DFT results

Be<sub>2</sub>Si<sub>2</sub>P<sub>3</sub>As (#5)
functional: PBEsol
bulk modulus: 94 GPa

YRu (#221)
functional: r²SCAN
bulk modulus: 118 GPa

LaPtSn2Si (I4mm), on the lattice of LaPtGe2Si
functional: PBEsol
bulk modulus: 190 GPa

FeCo<sub>3</sub>Ni<sub>3</sub> (#160)
functional: SevenNet-0 (machine-learned potential)
bulk modulus: 68 GPa

TaVSi (#189)
functional: PET-OMat-S (machine-learned potential)
bulk modulus: 195 GPa

NbVInC (#164)
functional: SevenNet-l3i5 (machine-learned potential)
bulk modulus: 169 GPa

VAu3 (P63/mmc)
functional: MACE-MPA-0 (machine-learned potential)
remark: not the ground state
bulk modulus: 132 GPa

Cu₂HgSnTe₄ (No. 40)
functional: SevenNet-l3i5 (machine-learned potential)
bulk modulus: 41 GPa

BaSBr (#71)
functional: PBEsol
bulk modulus: 25 GPa

K<sub>5</sub>AuO<sub>2</sub>Se (#123)
functional: r²SCAN
bulk modulus: 27 GPa

Sc<sub>3</sub>RhCo<sub>2</sub> (#139), I4/mmm atomic arrangement with 67% mixed pairs
functional: PET-OMat-S (machine-learned potential)
bulk modulus: 123 GPa

V<sub>2</sub>Ru (#139)
functional: LDA
bulk modulus: 275 GPa

CuAuInSn<sub>2</sub> (#156)
functional: PBEsol
bulk modulus: 64 GPa

TaPbSe<sub>2</sub> (#194)
functional: PBEsol
bulk modulus: 68 GPa

VCrPt<sub>6</sub> (#187)
functional: PBEsol
bulk modulus: 267 GPa

Ga2Au2Sn (P3m1)
functional: PET-MAD-S 1.6 (machine-learned potential)
bulk modulus: 75 GPa

Sc<sub>4</sub>SnAsTe<sub>2</sub> (#10), in the Sc<sub>4</sub>GeAsTe<sub>2</sub> lattice
functional: r²SCAN
bulk modulus: 86 GPa

Ti<sub>2</sub>Ir<sub>3</sub>Ru<sub>3</sub> (#164)
functional: PBEsol
bulk modulus: 287 GPa

V<sub>5</sub>Ir<sub>4</sub>Pd (#123)
functional: PET-MAD-S 1.6 (machine-learned potential)
bulk modulus: 232 GPa

Co<sub>5</sub>Al<sub>3</sub> (#156), in the Cu<sub>5</sub>Al<sub>3</sub> lattice
functional: PBEsol
bulk modulus: 97 GPa

Ba<sub>2</sub>TiSnS<sub>6</sub> (#99)
functional: SevenNet-0 (machine-learned potential)
remark: doubtful: it relaxed to a cell whose proportions differ from the given one's by over 8%
bulk modulus: 38 GPa

FePd2Co2Pt4 (Cm)
functional: EAM (force field)
bulk modulus: 253 GPa

C₆H₁₂AgN₂O₈ (P1̄)
functional: r2SCAN+D3(BJ)
bulk modulus: 18 GPa

Ru<sub>3</sub>Pt<sub>2</sub>Ni (#12)
functional: MACE-MPA-0 (machine-learned potential)
bulk modulus: 275 GPa